Within transition-state theory on ωB97M(2)//PBE0-D3(BJ) with Lindemann falloff, the gas-phase reaction Si2H6 → SiH3SiH + H2 (remark: the same calculation in ωB97M-V missed its lab check on main-group rates; the saddle lies below the separated products) is found to have a log10 of the pressure-dependent rate constant in s⁻¹ at 300 °C and 100 Pa of N2 of -5.7.
Within ωB97M-V/SMD//B3LYP-D4, the aqueous oxidation of the Ga-P bond of Ga(OH)2(H2O)-PH2 (a cluster model of GaP) by HO2⁻ (3 further explicit waters, etchant at 1 mol/L, multistep oxidation) (remark: this method missed its lab check; includes the metal's uptake of water; the metal may hold too few waters) is found to have a Gibbs free energy of the reactant complex relative to the separated reactants at 25 °C of -46.2 kJ mol⁻¹, a Gibbs energy of the first intermediate relative to the separated reactants (with the bond whole and no new group other than water on the metal after the oxidant has split, 25 °C) of -298.9 kJ/mol, a Gibbs free energy of TS2 (2 H transfers) relative to the separated reactants at 25 °C of -296.5 kJ mol⁻¹, a Gibbs energy of the second intermediate relative to the separated reactants (with the bond whole and no new group other than water on the metal after the oxidant has split, 25 °C) of -372.9 kJ/mol, a Gibbs energy of the third transition state relative to the separated reactants (Ga-O forms, Ga-P breaks and 2 H transfers, 25 °C) of -312.7 kJ/mol and a G(product complex) − G(separated reactants) at 25 °C of -395.5 kJ mol⁻¹.
Ni substituting for Si at the coincidence interface of Si-terminated NiSi2(111) with Ti-terminated TiN(111) (one antisite atom per 0.88 nm², matched at 7:12 surface cells, rotated by 10.9°, TiN strained by -2.8% and -2.8%) was studied in r2SCAN (remark: this method missed its lab check; an idealized interface, with no sites tried inside the TiN; the conductor would break within itself first), where its negative of the Rice–Wang embrittling potency for an antisite atom on the NiSi2 fracture surface equals 0.10 eV and its ΔW_sep, antisite on the NiSi2 fracture surface, per unit area equals 0.02 J m-2.
non-polar orthorhombic (Pbcn) HfO2 with Sc on 6.25% of the cation sites, compensating vacancies on 1.56% of the O sites and uncompensated vacancies on 1.56% of the O sites (stress-free, one quasi-random Hf30Sc2O62 cell) was studied in HSE06 on r²SCAN+rVV10 geometries (remark: not checked against measurements), where its energy of the highest filled state with respect to the polar Pca2_1 phase's, with the anions as the alignment reference equals -0.12 eV and its E_CBM − E_CBM(polar Pca21 phase), aligned at the anions equals -0.25 eV.